First-principles data

When a neutral As vacancy defect (site 1 of 4) in In3PAs2 (P3m1, trigonal) (48-site supercell, all Δμ = 0 relative to the elemental phases) is calculated with PBEsol, the formation enthalpy is 2.27 eV.
When the (100) face of GaRb4I5 (I4, tetragonal) (5.6 Å slab) is calculated with WC (remark: doubtful: it includes the strain energy of another functional's geometry), the surface energy is 0.15 J m⁻².
When the (110) face of Al5Cu (Pmmm, orthorhombic) (6.7 Å slab) is calculated with HSE06, the calculated VBM–CBM gap is 0.00 eV.
We ran BLYP on a Ga-for-Si substitution in AlNaSi (P4/nmm, tetragonal) (site fraction 1/8) (remark: doubtful: it includes the strain energy of another functional's geometry) and found that its substitution energy is 0.02 eV.
We ran vdW-DF on the (001) face of MgBaO2 (Pnma, orthorhombic) (6.0 Å slab) and found that its EA is 1.66 eV.
When ZnSn2PbSe2S2 (P1, triclinic) is calculated with r²SCAN (remark: doubtful: it includes the strain energy of another functional's geometry), the E_mix (ref. PbSn2ZnS4 and PbSn2ZnSe4, both Cm) is 6.481 meV per atom.
We ran r²SCAN on LaInZnTe3 (Cmcm) and found that its calculated largest spacing between adjacent energy levels near the Fermi level is 1.413 eV and its calculated energy gap between occupied and unoccupied states is 1.413 eV.
When a neutral Pd vacancy defect (site 3 of 4) in Pd9ZrSb2 (P4/mmm, tetragonal) (supercell size: 24 atoms) is calculated with LDA, the electronic DOS in a window of about ±0.4 eV centered on the Fermi energy is 0.501 states/eV per atom.
We ran r²SCAN on a Ga-for-Co substitution (next to 4 Co, 4 Pd and 4 Pt) in PdPt3Co4 (P4/mmm, tetragonal) (doped with 12.5% gallium) and found that its electronic DOS in a window of about ±0.4 eV centered on the Fermi energy is 0.742 states/eV per atom, its spin polarisation near the Fermi level is -60.78 %, its net magnetic moment of the simulation cell (spin only) is 16.75 μB and its largest local magnetic moment (spin contribution) is 2.188 μB.
We ran HSE06 on a neutral Cs vacancy defect (site 1 of 2) in Cs2SeS2 (Cmc21, orthorhombic) (40-site supercell, all Δμ = 0 relative to the elemental phases) (remark: doubtful: it includes the strain energy of another functional's geometry) and found that its formation enthalpy is 2.86 eV.
We ran HSE06 on CdHgZnSe3 (Cm) and found that its V/N is 27.0 A^3/atom.
When a Zn-for-Si substitution in tau4-Al3FeSi2 (Pbcn, orthorhombic) (site fraction 1/8) is calculated with BLYP (remark: doubtful: the average over energy may be far from the value at the Fermi level itself, and can even change the other way), the electronic DOS in a window of about ±0.4 eV centered on the Fermi energy is 0.297 states/eV per atom.
We ran LDA on a neutral Cl vacancy defect in a sheet of AlOCl (supercell size: 24 atoms) and found that its calculated largest spacing between adjacent energy levels near the Fermi level is 1.923 eV and its calculated energy gap between occupied and unoccupied states is 0.789 eV.
We ran HISS on the (110) face of Cu2ScY (P4/mmm, tetragonal) (4.7 Å slab) (remark: doubtful: it includes the strain energy of another functional's geometry) and found that its surface energy is 1.18 J m⁻².
When a slab model of the (0001) surface of Ir (≈13 Å thick, Ir → Ru substitution at the outermost Ir sites) is calculated with HISS+SOC, the electronic DOS in a window of about ±0.2 eV centered on the Fermi energy is 0.816 states/eV per atom.
We ran MS0 on RaLi2GeTe4 (I-42m, tetragonal) (remark: doubtful: it includes the strain energy of another functional's geometry) and found that its ΔHf is -0.93 eV atom⁻¹.